| crystal | system | theory | remark | substitutional energy [eV] |
|---|---|---|---|---|
| stannite ZnCu2SiTe4 | Ge atom occupying a Cu lattice site, 1 out of 10 | DFT (PBEsol) | doubtful | 1.7 |